Computed values

orthorhombic GaBiO3 (Pmc21) / hybrid DFT (HSE06) / calculated E_gap: 3.65 eV
EuZnGe (P63/mmc) / DFT (r2SCAN) / calculated E_gap: 0.00 eV
RbPbNbS4 (P21/m) / hybrid DFT (HSE06) / calculated E_gap: 2.94 eV
monoclinic Sc8P4S3 (C2/m) / DFT (r2SCAN) / calculated E_gap: 0.00 eV
LaIrSbO6 (P312) / hybrid DFT (HSE06) / calculated E_gap: 1.59 eV
orthorhombic nickel cobaltite (NiCo2O4) (Imma) / hybrid DFT (HSE06) / calculated E_gap: 3.32 eV
monoclinic GaYGe (Cc) / hybrid DFT (HSE06) / calculated E_gap: 0.00 eV
CsAlP2Se6S (C2) / hybrid DFT (HSE06) / calculated E_gap: 2.51 eV
monoclinic Bi2Ag5F12 (C2/m) / hybrid DFT (HSE06) / calculated E_gap: 1.38 eV
monoclinic NbMnLaSrO6 (Pc) / hybrid DFT (HSE06) / calculated E_gap: 3.43 eV
C9H13N4NdO9 (P-1) / hybrid DFT (HSE06) (remark: 4f levels left out) / calculated E_gap: 3.99 eV
tetragonal Mg6CuCaO8 (P4/mmm) / hybrid DFT (HSE06) / calculated E_gap: 1.38 eV
orthorhombic CuLaSrTeSe2 (Cmcm) / hybrid DFT (HSE06) / calculated E_gap: 1.75 eV
cubic AuBa2P (Fm-3m) / hybrid DFT (HSE06) / calculated E_gap: 1.03 eV
monoclinic C4H9ClO2S (P21/c) / hybrid DFT (HSE06) / calculated E_gap: 6.09 eV
monoclinic MoMg2Li3O6 (C2/m) / hybrid DFT (HSE06) / calculated E_gap: 1.96 eV
monoclinic RhMg8Ge2 (C2/m) / DFT (r2SCAN) / calculated E_gap: 0.00 eV
trigonal ZrUAcS6 (P-31c) / hybrid DFT (HSE06) / calculated E_gap: 2.51 eV
tetragonal MoU3K4O12 (I4/mmm) / hybrid DFT (HSE06) / calculated E_gap: 1.72 eV
tetragonal Pd5MnAs (P4/mmm) / DFT (r2SCAN) / calculated E_gap: 0.00 eV
NaLiAg2I4 (I-4) / hybrid DFT (HSE06) / calculated E_gap: 3.65 eV
trigonal UPtSrO6 (P-31c) / DFT (r2SCAN) / calculated E_gap: 1.43 eV
monoclinic V2TlCs3Br9 (C2/m) / r2SCAN+U+rVV10 / calculated E_gap: 0.15 eV
Cs3Sr(AsO4)2 (C2/m) / hybrid DFT (HSE06) / calculated E_gap: 2.17 eV